First-principles data

| Crystal | Symmetry | Functional | Reflectance dip wavelength [nm] | Reflectance at the dip [%] |
|---|---|---|---|---|
| Ca2Ir3V | #194 | r2SCAN | 410 | 48 |
| AlAuMgSc | #216 | r2SCAN | 500 | 35 |
| CaHfN4Zr2 | #74 | r2SCAN | 490 | 4 |
| Sc3Ru3GeAs2 | P-62m | r2SCAN | 560 | 45 |
| B2CeIr2 | #70 | r2SCAN | 580 | 37 |
| Al3SrZn | #119 | r2SCAN | 520 | 54 |
| Al2Au2CaMg2 | #166 | r2SCAN | 540 | 36 |
| FeCo2Ir | P4/mmm | r2SCAN | 500 | 51 |
| Sc3SnN | Pm-3m | r2SCAN | 570 | 31 |
| Nb2NiTe6 | #12 | r²SCAN+rVV10 | 530 | 38 |
| CuHfNiSc | #216 | r2SCAN | 390 | 32 |
| Bi2CY4 | #139 | r²SCAN+rVV10 | 660 | 25 |
| Mg8NiPt2 | Immm | r2SCAN | 400 | 55 |
| MgHf | P-3m1 | r2SCAN | 440 | 58 |
| Fe2MnNPt | #123 | r2SCAN | 440 | 44 |
| La2N3Si | #64 | r2SCAN | 610 | 9 |
| Ca2Cu3P4Pd | #115 | r2SCAN | 520 | 29 |
| Ba3Co4Si16 | #139 | r2SCAN | 490 | 49 |
| RuS4Ta | #38 | r²SCAN+rVV10 | 430 | 32 |
| CoIn2La6Ru | #225 | r2SCAN | 410 | 42 |
| ScRuSb | P-62m | r2SCAN | 660 | 45 |
| Sc3Ni2Au | P4/mmm | r2SCAN | 570 | 32 |
| Cu6SiZn5 | #65 | r2SCAN | 550 | 56 |
| Hf3Ir2Zn | Cmmm | r2SCAN | 440 | 40 |
| BMn4Y | #191 | r2SCAN | 410 | 43 |
| Hf4Mn3Ru | #123 | r2SCAN | 580 | 47 |
| Rh3Zn8 | #12 | r2SCAN | 400 | 42 |
| La2OScZn | #123 | r2SCAN | 720 | 51 |
| Ti2Zn | #63 | r2SCAN | 630 | 53 |
| Tl2CuAuSe4 | I-4 | r²SCAN+rVV10 | 440 | 22 |
| Rh5Zn | #123 | r2SCAN | 430 | 72 |
| PrCuIn | P-62m | r2SCAN | 440 | 48 |